According to DFT-r2SCAN, orthorhombic Mn$_3$Co in Immm has a plasma frequency of 3.11 eV, a rms Fermi velocity of 3.05 ×10⁵ m/s, a resistivity times mean free path of 17.9 ×10⁻¹⁶ Ω m², a lowest plasma frequency of 2.69 eV, a highest plasma frequency of 3.56 eV and a resistivity times mean free path along best axis of 15.9 ×10⁻¹⁶ Ω m².
According to DFT-r2SCAN, orthorhombic Pd$_2$Bi in Cmcm has a plasma frequency of 4.90 eV, a rms Fermi velocity of 5.85 ×10⁵ m/s, a resistivity times mean free path of 13.1 ×10⁻¹⁶ Ω m², a lowest plasma frequency of 4.10 eV, a highest plasma frequency of 5.80 eV and a resistivity times mean free path along best axis of 10.0 ×10⁻¹⁶ Ω m².
At the r²SCAN+rVV10 level, monoclinic La$_4$RhPSe$_2$ in P2/m shows a plasma frequency of 2.21 eV, a rms Fermi velocity of 2.44 ×10⁵ m/s, a resistivity times mean free path of 26.8 ×10⁻¹⁶ Ω m², a lowest plasma frequency of 1.41 eV, a highest plasma frequency of 2.86 eV and a resistivity times mean free path along best axis of 16.6 ×10⁻¹⁶ Ω m².
At the DFT-r2SCAN level, CeCuAsH in P-3m1 shows a plasma frequency of 0.72 eV, a rms Fermi velocity of 1.76 ×10⁵ m/s, a resistivity times mean free path of 287 ×10⁻¹⁶ Ω m², a lowest plasma frequency of 0.60 eV, a highest plasma frequency of 0.92 eV and a resistivity times mean free path along best axis of 211 ×10⁻¹⁶ Ω m².